Computed values

non-crystalline In–Ga–Zn oxide with [In]:[Ga]:[Zn] = 2:1:1, O atom (bonded to 1 In and 3 Zn; 3.19 Å from the defect) at an O vacancy (charge +2; the missing O was bonded to 1 In, 1 Ga and 2 Zn; nearest metals Zn at 1.9 Å, Ga at 2.0 Å, In at 2.0 Å, Zn at 2.7 Å and Zn at 3.7 Å) / r²SCAN (remark: such values missed their lab check; a learned potential made the glass; includes a lasting rearrangement of the glass) / quadrupole coupling C_Q of ¹⁷O: 1.37 MHz / field-gradient asymmetry η: 0.84
gaseous BEtCl, name: chloro(ethyl)boron / ωB97M-V without VV10//ωB97X-D3(BJ) / dipole moment: 1.42 D
gas-phase ligand-exchange reaction IrF6 + BH3 → IrHF5 + BH2F / PW6B95-D3(BJ) on a saddle from the learned potential OrbMol-v2 (remark: not checked against measurements; DFT didn't confirm this saddle; strong spin-orbit coupling is left out) / transition-state electronic energy relative to the separated reactants (quartet path, step 1 of 2): -22.2 kJ/mol
isolated slab with 6 metal-atom layers built from bulk P21/c HfO2 in the (-111) orientation, clean film with 2 Nd on the Hf sublattice and 1 O vacancy per cell (A = 44 Å²), Nd in the cation layer nearest the vacuum / r2SCAN+rVV10 (remark: not checked against measurements) / solution energy (taking up hexagonal Nd2O3 and giving off monoclinic HfO2): -0.501 eV per Nd / change on doping in the vacuum-level step (face near the dopants minus far face): -1.41 eV
unimolecular decomposition of the isolated Ru(CO)3(OH2) cation to Ru(CO)2(OH2) + CO⁺ / ωB97M-V//ωB97X-D3(BJ) (remark: not checked against measurements) / dissociation energy at 0 K: 9.07 eV
aqueous cleavage of the Si-O bond of Si(OH)3-OB(OH)3⁻ (a cluster model of borosilicate glass) by F⁻, 3 additional explicit H₂O, etchant at 1 mol L⁻¹, associative reaction path / ωB97M-V/C-PCM//B3LYP-D4 (remark: this method missed its lab check; continuum solvation is poor at so high a charge) / Gibbs energy of the reactant complex relative to the separated reactants (25 °C): 11.6 kJ/mol / Gibbs energy of the first transition state relative to the separated reactants (Si-F forms, 25 °C): 54.1 kJ/mol / Gibbs energy of the first intermediate relative to the separated reactants (adduct, 25 °C): 49.8 kJ/mol / Gibbs energy of the second intermediate relative to the separated reactants (adduct, 25 °C): 63.8 kJ/mol / Gibbs energy of the third transition state relative to the separated reactants (Si-O breaks, 25 °C): 73.9 kJ/mol / Gibbs energy of the product complex relative to the separated reactants (25 °C): 33.7 kJ/mol
bare Mo(110), surface Mo atom (bonded to 10 Mo, and to Ru of the adsorbate; level with the adsorbate-free surface's top heavy atom; one of 2 alike) beside intact adsorbed Ru(EtCp)2, coverage 0.89 per nm² / r2SCAN on r2SCAN+rVV10 geometries (remark: partly dissociated, with a bond stretched by over 18%) / Bader charge of Mo (ground state): 0.08 e / Bader charge of Mo (with the core hole, counting its charge): -0.35 e
non-crystalline In–Ga–Zn oxide with [In]:[Ga]:[Zn] = 3:1:2, Zn atom (bonded to 5 O; to 4 O without the defect; 3.55 Å from the defect) at interstitial H (charge -1; as H on metal; nearest metals Ga at 1.6 Å, Zn at 2.1 Å, In at 3.1 Å, Zn at 3.2 Å and In at 3.3 Å) / LAK on r2SCAN geometries (remark: such values missed their lab check; a learned potential made the glass; usually not the lowest form at this charge; includes a lasting rearrangement of the glass; the sign means little, as η is near 1) / quadrupole coupling C_Q of ⁶⁷Zn: 18.7 MHz